compound	theory	remark	result
amorphous As19Ge7Sb7S67	a learned potential	-	mass per unit volume 2.920 g/cc; atomic density (N) 35.66 atoms/nm³
glassy Zr₀.₅Ti₀.₃Ba₀.₂O₁.₈	r2SCAN+rVV10	a learned potential made the glass	density (d) 4.908 g/cc; elastic modulus (E) 97.1 GPa; mean coordination of the cations 6.30; mean bond length 2.244 Å; E_form -3.52 eV/atom
glassy Ta₀.₈₃Al₀.₁₇O₂.₃₃	r2SCAN+rVV10	a learned potential made the glass	density (d) 6.959 g/cc; elastic modulus (E) 87.1 GPa; mean coordination of the cations 5.40; mean bond length 1.931 Å; E_form -3.04 eV/atom
melt-quenched amorphous Co₆₄Fe₁₅P₁₅Y₆	r²SCAN	a learned potential made the glass	density (d) 7.644 g/cc; average coordination number 12.2; mean bond length 2.576 Å; E_form -0.168 eV/atom
amorphous Si12Te49Se39	r2SCAN+rVV10	a learned potential made the glass	density (d) 4.786 g/cc; elastic modulus (E) 15.7 GPa; average coordination number 2.31; mean bond length 2.541 Å; E_form -0.0656 eV/atom
glassy Ni₀.₅B₀.₄W₀.₁	r²SCAN	a learned potential made the glass	density (d) 9.367 g/cc; average coordination number 11.2; mean bond length 2.327 Å; E_form -0.109 eV/atom
glassy Si₀.₆₁Bi₀.₃₉O₁.₈₀₅	r2SCAN+rVV10	a learned potential made the glass	density (d) 4.986 g/cc; elastic modulus (E) 51.1 GPa; mean coordination of the cations 4.25; mean bond length 1.873 Å; E_form -2.40 eV/atom
amorphous Ge15Te44S36Se5	r2SCAN+rVV10	a learned potential made the glass	density (d) 4.307 g/cc; elastic modulus (E) 17.3 GPa; average coordination number 2.37; mean bond length 2.470 Å; E_form -0.0549 eV/atom
amorphous Co73B22Hf5	r²SCAN	a learned potential made the glass	density (d) 8.932 g/cc; average coordination number 12.0; mean bond length 2.420 Å; E_form -0.0280 eV/atom
glassy Ge₂₈S₅₀Te₂₂	r2SCAN+rVV10	a learned potential made the glass	density (d) 3.556 g/cc; elastic modulus (E) 16.7 GPa; average coordination number 2.56; mean bond length 2.340 Å; E_form -0.197 eV/atom
amorphous Si50La33Ti17 oxide	r2SCAN+rVV10	a learned potential made the glass	density (d) 4.132 g/cc; elastic modulus (E) 77.6 GPa; mean coordination of the cations 5.30; mean bond length 2.089 Å; E_form -3.32 eV/atom
amorphous Ti30Nb26Ta24Hf20 oxide	r2SCAN+rVV10	a learned potential made the glass	density (d) 5.953 g/cc; elastic modulus (E) 98.2 GPa; mean coordination of the cations 5.74; mean bond length 1.982 Å; E_form -3.18 eV/atom